## Mg3Ga2O6 (R3m), on the lattice of Mg3In2O6
HSE06 results
calculated band gap: 3.05 eV

## Mg₂SnS₄ (I4̄2m, no. 121), +2.4% biaxial strain in the (100) plane
SevenNet-0 (machine-learned potential) results
E_strain: 3.539 meV atom⁻¹
average of the two in-plane principal stresses (tension taken as positive): 0.880 GPa

## Au4ZrS4 (I-42m)
PBEsol results
volume per atom: 21.8 Å³ per atom

## In₂Ga₃P₅ (Cm, no. 8), +1.2% uniaxial strain along [010]
PBEsol results
volume per atom: 22.2 Å³ per atom